Computed values

We ran LAK on r2SCAN geometries on a Zn atom (bonded to 4 O at 1.94 to 2.01 Å) in amorphous indium-zinc oxide (1:2 In:Zn) (pristine, quenched model 6) (remark: such values missed their lab check; a learned potential made the glass; the sign means little, as η is near 1) and found that its C_Q (e²qQ/h) of ⁶⁷Zn is -11.1 MHz. We ran r2SCAN on a Zn atom (bonded to 4 O; 3.96 Å from the defect) at an O vacancy with one H 2.5 Å away (charge -1; as H on metal; the missing O was bonded to 1 Ga and 3 Zn; the metals nearest to the vacant site are Ga at 1.6 Å, Zn at 1.6 Å, Zn at 1.7 Å, Zn at 2.5 Å and Ga at 3.2 Å) in amorphous gallium-zinc oxide (1:5 Ga:Zn) (remark: such values missed their lab check; a learned potential made the glass; metals trap two of the electrons, and in HSE06 such forms are almost never as stable as charge +1) and found that its C_Q (e²qQ/h) of ⁶⁷Zn is -13.2 MHz and its asymmetry parameter η of the electric field gradient tensor is 0.41. When a Zn atom (bonded to 4 O; 3.76 Å from the defect) at an O vacancy holding one H (charge +1; as H on metal; the missing O was bonded to 3 Ga; nearest metals Ga at 1.8 Å, Ga at 1.9 Å, Ga at 2.9 Å, Ga at 3.5 Å and Zn at 3.5 Å) in amorphous gallium-zinc oxide (2:1 Ga:Zn) is calculated with r2SCAN (remark: such values missed their lab check; a learned potential made the glass), the C_Q (e²qQ/h) of ⁶⁷Zn is -30.6 MHz and the asymmetry parameter η of the electric field gradient tensor is 0.68. We ran HSE06 on r2SCAN geometries on a Zn atom (bonded to 5 O; 3.30 Å from the defect) at an O vacancy holding one H (charge -1; as H on metal; the missing O was bonded to 2 Ga and 1 Zn; nearest metals Ga at 1.6 Å, Zn at 1.7 Å, Ga at 1.9 Å, Ga at 2.9 Å and Zn at 3.4 Å) in a-In–Ga–Zn–O with cation ratio In:Ga:Zn = 1:3:2 (remark: such values missed their lab check; a learned potential made the glass; it may ionize in a larger cell; metals trap two of the electrons, and in HSE06 such forms are almost never as stable as charge +1) and found that its C_Q (e²qQ/h) of ⁶⁷Zn is 23.6 MHz.